Calculated properties

## Mn₃N₄Si (I4̄2m)
r²SCAN results
net moment: 0.4 μB per atom

## Hg₃Na₄Sn (R3̄m)
r²SCAN results
net moment: 0.0 μB per atom

## CNaO₃ (P2₁/c)
r²SCAN results
remark: the magnetic order is undecided
net moment: 0.2 μB per atom

## lithium niobite (P6₃/mmc)
r²SCAN results
net moment: 0.0 μB per atom

## LaTaO4 (Cmcm)
r²SCAN results
net moment: 0.0 μB per atom

## cubic lead fluoride
r2SCANh results
net moment: 0.0 μB per atom

## FeO₃V (P6₃/mmc)
r2SCAN+rVV10 results
net moment: 0.0 μB per atom
experiment: FeO3V (phase not stated): saturation moment per atom = 0.03 μB (4.2 K, at 11 kG, weak net moment, vibrating coil magnetometer)

## AgAu₄Rb₄Zn (C2/m)
r²SCAN results
net moment: 0.0 μB per atom

## BF₂O₂Sb (P4bm)
r2SCAN+D4 results
net moment: 0.0 μB per atom

## MnCoIrGe (P4/nmm)
r²SCAN results
net moment: 1.3 μB per atom

## Cs2Cu2F9 (P4/mmm)
r²SCAN results
net moment: 0.1 μB per atom

## As₂ClCu (C2/m)
r²SCAN results
net moment: 0.0 μB per atom

## Cs2Mg(CO3)2 (R-3m)
r2SCAN+rVV10 results
net moment: 0.0 μB per atom

## platinum(II) bromide (R3̄m)
r2SCAN+rVV10 results
net moment: 0.0 μB per atom

## Ac₂CaSb₄ (P4̄m2)
GGA-PBE results
net moment: 0.0 μB per atom

## NiS₆V₃ (P1)
r²SCAN results
remark: the magnetic order is undecided
net moment: 0.3 μB per atom

## Mg5In2 (Ibam)
r²SCAN results
net moment: 0.0 μB per atom

## HoFe4Ge2 (Pnnm)
GGA-PBE results
remark: 4f moments left out
net moment: 0.0 μB per atom

## LaMoO₆SrTi (Pc)
HSE results
net moment: 0.0 μB per atom

## O₄OsRe (Cmmm)
r²SCAN results
net moment: 0.2 μB per atom

## CuO₄Sr₂ (I4/mmm)
r²SCAN results
net moment: 0.0 μB per atom

## Li₂MnS₂ (Fdd2)
r²SCAN results
net moment: 0.0 μB per atom

## Cl₁₂K₂Pt₅ (P1̄)
r2SCAN+rVV10 results
net moment: 0.0 μB per atom

## LuRe₂ (Fd3̄m)
r²SCAN results
net moment: 0.0 μB per atom

## Br₈CrOs (P2)
r2SCAN+rVV10 results
net moment: 0.0 μB per atom

## Fe₂S (Pnma)
r2SCAN+rVV10 results
net moment: 2.0 μB per atom

## iron vanadate (P2/c)
GGA-PBE results
net moment: 0.0 μB per atom

## La₂MgSi₂ (P4/mbm)
GGA-PBE results
net moment: 0.0 μB per atom

## cesium oxide (Pnma)
r²SCAN results
net moment: 0.0 μB per atom

## Bi₂K₃La (I4̄2d)
r2SCAN+rVV10 results
net moment: 0.0 μB per atom

## Rb2AlF5 (P4/mmm)
GGA-PBE results
net moment: 0.0 μB per atom

## AlCoNb (Cmcm)
r²SCAN results
net moment: 0.6 μB per atom